First-principles data

Within r2SCAN+U, Sr2FePdO6 [R-3] (remark: may be too low, without LO-TO splitting) is found to have a frequency of the highest phonon mode of 657 cm-1.

Within r2SCAN meta-GGA, triclinic CuSeO₄·H₂O [P-1, triclinic] is found to have a frequency of the highest phonon mode of 3567 cm-1, a maximum ω_LO(Γ) of 3567 cm-1, a mean phonon frequency of 682 cm-1, a Debye temperature from the mean phonon frequency of 1308 K, a largest phonon DOS gap of 1656 cm-1 and a ZPVE of 126.8 meV atom⁻¹.

Within r2SCAN meta-GGA, triclinic Ni₇PdSi₈ [P-1, triclinic] is found to have a frequency of the highest phonon mode of 420 cm-1, a mean phonon frequency of 254 cm-1, a Debye temperature from the mean phonon frequency of 487 K, a largest phonon DOS gap of 0 cm-1, a ZPVE of 47.2 meV atom⁻¹ and a specific heat c_v at 298 K of 0.470 J/g·K.

trigonal Mg₃As₂ was studied in r2SCAN meta-GGA, where its frequency of the highest phonon mode equals 355 cm-1, its maximum ω_LO(Γ) equals 327 cm-1, its mean phonon frequency equals 187 cm-1, its Debye temperature from the mean phonon frequency equals 359 K, its largest phonon DOS gap equals 0 cm-1 and its ZPVE equals 34.8 meV atom⁻¹.

rhombohedral Ti₂Ru₃As₂ [R3m, rhombohedral] was studied in r2SCAN meta-GGA, where its frequency of the highest phonon mode equals 340 cm-1, its maximum ω_LO(Γ) equals 332 cm-1, its mean phonon frequency equals 203 cm-1, its Debye temperature from the mean phonon frequency equals 389 K, its largest phonon DOS gap equals 0 cm-1 and its ZPVE equals 37.7 meV atom⁻¹.

orthorhombic La₂Ti₃VO₁₀ [C222, orthorhombic] was studied in r2SCAN+U (remark: has imaginary modes; may be too low, without LO-TO splitting), where its frequency of the highest phonon mode equals 710 cm-1.

orthorhombic Rb₂Pd₃S₄ [Fddd, orthorhombic] was studied in r2SCAN meta-GGA, where its frequency of the highest phonon mode equals 356 cm-1, its mean phonon frequency equals 174 cm-1, its Debye temperature from the mean phonon frequency equals 334 K, its largest phonon DOS gap equals 43 cm-1, its ZPVE equals 32.4 meV atom⁻¹ and its specific heat c_v at 298 K equals 0.336 J/g·K.

tetragonal Sr₂RhO₄ [I4₁/acd, tetragonal] was studied in r2SCAN meta-GGA (remark: may be too low, without LO-TO splitting), where its frequency of the highest phonon mode equals 660 cm-1.

orthorhombic CsAlSiO₄ [Pna2₁, orthorhombic] was studied in r2SCAN meta-GGA, where its frequency of the highest phonon mode equals 1163 cm-1, its maximum ω_LO(Γ) equals 1163 cm-1, its mean phonon frequency equals 445 cm-1, its Debye temperature from the mean phonon frequency equals 854 K, its largest phonon DOS gap equals 209 cm-1 and its ZPVE equals 82.8 meV atom⁻¹.

stannite Cu₂FeSnS₄ was studied in r2SCAN meta-GGA, where its frequency of the highest phonon mode equals 350 cm-1, its maximum ω_LO(Γ) equals 340 cm-1, its mean phonon frequency equals 199 cm-1, its Debye temperature from the mean phonon frequency equals 382 K, its largest phonon DOS gap equals 73 cm-1 and its ZPVE equals 37.0 meV atom⁻¹.

Within r2SCAN meta-GGA, monoclinic BaFeN₂ [C2/c, monoclinic] (remark: may be too low, without LO-TO splitting) is found to have a frequency of the highest phonon mode of 729 cm-1.

Within r2SCAN meta-GGA, triclinic CuS₂O₇ [P-1, triclinic] is found to have a frequency of the highest phonon mode of 1373 cm-1, a maximum ω_LO(Γ) of 1373 cm-1, a mean phonon frequency of 517 cm-1, a Debye temperature from the mean phonon frequency of 992 K, a largest phonon DOS gap of 234 cm-1 and a ZPVE of 96.1 meV atom⁻¹.

tetragonal CuAuAl₂Te₄ [I-4, tetragonal] was studied in r2SCAN+rVV10, where its frequency of the highest phonon mode equals 333 cm-1, its maximum ω_LO(Γ) equals 329 cm-1, its mean phonon frequency equals 150 cm-1, its Debye temperature from the mean phonon frequency equals 289 K, its largest phonon DOS gap equals 115 cm-1 and its ZPVE equals 28.0 meV atom⁻¹.

rhombohedral CsBO₂ [R-3c, rhombohedral] was studied in r2SCAN meta-GGA, where its frequency of the highest phonon mode equals 1526 cm-1, its mean phonon frequency equals 480 cm-1, its Debye temperature from the mean phonon frequency equals 920 K, its largest phonon DOS gap equals 179 cm-1, its ZPVE equals 89.2 meV atom⁻¹ and its specific heat c_v at 298 K equals 0.379 J/g·K.

Within r2SCAN+rVV10, monoclinic ScSbSe₃ [P2₁/m, monoclinic] is found to have a frequency of the highest phonon mode of 285 cm-1, a maximum ω_LO(Γ) of 285 cm-1, a mean phonon frequency of 141 cm-1, a Debye temperature from the mean phonon frequency of 270 K, a largest phonon DOS gap of 0 cm-1 and a ZPVE of 26.2 meV atom⁻¹.

Within r2SCAN+rVV10, tetragonal Ca₄SnTe₅ [I4/mmm, tetragonal] is found to have a frequency of the highest phonon mode of 217 cm-1, a maximum ω_LO(Γ) of 215 cm-1, a mean phonon frequency of 116 cm-1, a Debye temperature from the mean phonon frequency of 222 K, a largest phonon DOS gap of 14 cm-1 and a ZPVE of 21.5 meV atom⁻¹.